Calculated properties

wurtzite GaN doped with 41.7% Y on the cation sites, 0 GPa, Ga28Y20N48 quasirandom supercell, single configuration | r2SCAN meta-GGA (remark: the same calculation in r2SCAN+rVV10 missed its lab check) | electronic dielectric constant in the basal plane: 6.09 | electronic dielectric constant along [0001]: 6.10
amorphous phase of Y2Si2O7, reaction Y-O + H2O → Y-OH + H-O of one molecule with one Y-O bond, at one 2.37 Å bond picked as typical, with the attacked Y bonded to 7 O, and the leaving O to 1 Si and 2 Y at angles of 87° and 129° to the bond, at the transition state | r2SCAN+rVV10 (remark: a learned potential made the glass; other bonds change too; the attacked bond doesn't fully break) | q_Bader(attacked Y): 2.29 e | atoms-in-molecules (AIM) net charge of the leaving oxygen: -1.52 e | AIM charge on the oxygen atom from the reactant molecule: -1.36 e | Bader charge q(H) of the transferred atom: 0.63 e
Ti at the [1-10]-tilt Σ3 (112) coherent twin boundary in body-centered cubic Mo, taking the place of molybdenum atoms, 8.22 solute atoms per square nanometre | r2SCAN + Landauer transport (remark: this method missed its lab check on pure metals' clean boundaries; the solute hardly binds there; the solute's site lies off the boundary plane; the solute changed the boundary's structure; may not be converged) | excess specific resistance relative to the clean boundary: 0.205 fΩ m² | AR: 0.865 fΩ m² | electron reflection coefficient R (mean): 50.9 % | Landauer conductance per unit cross-sectional area: 0.5882 ×10¹⁵ S/m²
180° polarization domain wall on the (010) plane of orthorhombic Hf0.5Zr0.5O2 (space group No. 29, Pca2_1), with the tetragonal pattern kept and the polar layers in register, cations ordered in planes that alternate along c | r2SCAN+rVV10 | mean Hf bond length inside a domain: 2.144 Å | mean Zr bond length inside a domain: 2.159 Å | Hf mean bond length (domain wall): 2.156 Å | Zr mean bond length (domain wall): 2.183 Å | mean bond length of Hf at the moving wall's transition state: 2.150 Å | mean bond length of Zr at the moving wall's transition state: 2.162 Å
planar-constrained hexagonal h-AlN with 16.7% of the cations replaced by Ca and 16.7% by Si, 0 GPa, Al32Ca8Si8N48 quasirandom supercell, single configuration | r2SCAN+rVV10 | effective coordination number of Al: 4.3 | average bond length of Al: 1.951 Å | effective coordination number of Ca: 4.8 | average bond length of Ca: 2.228 Å | effective coordination number of Si: 3.9 | average bond length of Si: 1.820 Å
tantalum(V) nitride (Ta3N5) in Cmcm, P atom occupying a N lattice site, occupying 8f with 4 Ta neighbours at an average 2.12 Å | r2SCAN with HSE06 band edges | zero-phonon line for electron capture in charge state +5: 1.23 eV | Franck–Condon shift for electron capture at charge +5: 0.40 eV | mean phonon energy Eph for capture of an electron by the +5 charge state: 65 meV | lower bound on the Huang–Rhys factor S for electron capture in charge state +5: 6.2 | classical activation energy for non-radiative electron capture by a centre of charge +5: 0.42 eV | emission bandwidth at 300 K for electron capture by a center of charge +5: 0.41 eV
water interstitial (H2O or 2 OH) in amorphous In-Ga-Zn oxide of atomic ratio In:Ga:Zn = 3:1:2, at a site beside a void where it rests at charge 0 as two hydroxyls, with O bonded to Zn at 1.90 Å, Zn at 1.96 Å, and O bonded to Zn at 1.93 Å, Zn at 2.04 Å, Zn at 2.13 Å | DD-PBE0 (remark: a learned potential made the glass; not checked against measurements, and a related check on crystals missed; one site in one model; includes a lasting rearrangement of the glass) | E_2OH − E_molecule: -1.26 eV
amorphous Si3N4 with 4.3×10¹⁴ cm⁻² NH2 and 4.3×10¹⁴ cm⁻² NH, reaction N-H* + Si(nPr)(OMe)3 → N-Si(nPr)(OMe)2* + MeOH (Si(nPr)(OMe)3 = trimethoxy(propyl)silane), supercell area 1.16 nm², p_gas = 10 Pa | transition-state theory on HSE06-D3(BJ)//r2SCAN+rVV10 (remark: not checked against measurements; its edge-sharing tetrahedra may be unusually reactive; one patch of a glass that a learned potential made; the slab has a lower form) | Arrhenius activation energy for desorption of the gaseous product at 250 °C: 0.39 eV | log10 of the first-order rate constant for desorption of the gaseous product in s⁻¹ at 250 °C: 11.7
interface between two C49 ZrSi2(001) slabs with 7.3 interfacial O atoms per nm², from bottom to top, no twist between close-packed directions | r2SCAN meta-GGA (remark: this method missed its lab check; an idealized interface; the parted faces rebuild; a lower structure may exist) | work of separation at the weakest cut: 1.38 J/m2
Ti(NMe2)4 adsorbed on hydroxylated bixbyite Y2O3(111), with 3.1 bridging OH per nm², molecular adsorption, coverage 0.52 nm⁻² | r2SCAN+rVV10 | min. d(N–Y), adsorbate N to surface Y: 2.58 Å | min. d(Ti–O), adsorbate Ti to surface O: 2.02 Å | maximum adsorption-induced Ti–N bond length change: 0.124 Å | maximum adsorption-induced C–N bond length change: 0.025 Å
gas-phase dissociative electron attachment e⁻ + HfF4(SMe2) → HfF4⁻ + Me2S | r2SCAN-D4//ωB97X-D3(BJ) (remark: not checked against measurements) | thermodynamic energy threshold E_thr at 0 K: 0.35 eV
borosilicate glass with four B to 15 Si (modelled as Si30B8O72), reaction B-O + HF → B-F + H-O of one molecule with one B-O bond, lowest found in a search over such bonds | rev-vdW-DF2 on r2SCAN+rVV10 geometries (remark: the same calculation in r2SCAN+rVV10 missed its lab check on reaction energies; the glass is a bond-switching model) | ΔEr with respect to the isolated gas molecule and the empty glass host (exothermic if < 0): -0.93 eV